DFT results

1. monoclinic HfO2(-111) with oxygen replaced by sulfur at 0.8 per nm², starting from the clean surface, recoil ejection of Hf from the surface, kick along the outward normal to the Hf atom, which has 5 Hf-O and 1 Hf-S bonds to the surface and lies 1.13 Å below the highest atom, 1.31 nm² cell at 0 K, one trajectory after a recoil of 17.93 eV, the departing fragment being the kicked atoms with any ligands that hung on them, less any that have broken away: r²SCAN molecular dynamics rise of the departing fragment (at 13.46 fs) 0.58 Å, rise of the departing fragment (at 24.7 fs) 1.03 Å, rise of the departing fragment (at 39.48 fs) 1.56 Å, rise of the departing fragment (at 53.08 fs) 2.00 Å, rise of the departing fragment (at 70.91 fs) 2.51 Å, rise of the departing fragment (at 94.83 fs) 3.02 Å
2. Br-modified Al(111) (10.9 Br nm⁻² added to the bare surface), recoil ejection of AlBr2 from the surface, kick along the outward normal to the group AlBr2 as a whole, which has 2 Al-Br bonds to the surface and whose Al lies 2.06 Å below the highest atom, 0.83 nm² cell at 0 K, one trajectory after a recoil of 1.834 eV, the departing fragment being the kicked atoms with any ligands that hung on them, less any that have broken away: r²SCAN molecular dynamics (remark: may be off, as the trajectory didn't conserve energy well) rise of the departing fragment (at 39.03 fs) 0.51 Å, rise of the departing fragment (at 89.67 fs) 1.01 Å, rise of the departing fragment (at 179.27 fs) 1.50 Å, rise of the departing fragment (at 522.1 fs) 2.00 Å, rise of the departing fragment (at 1133.74 fs) 2.51 Å, rise of the departing fragment (at 1285.68 fs) 3.00 Å